First-principles data

At the r²SCAN level, B6 Mg3 Ni20(111) [Fm-3m] (remark: on the MgNi6 side of (111), next to Mg and Ni) shows a r²SCAN barrier height ΔE‡ for dissociating adsorbed CO of 1.94 eV, a r2SCAN saddle-point energy for CO dissociation of -0.31 eV and a r2SCAN final-state (FS) energy of CO split into neighbouring adsorbates of -1.35 eV.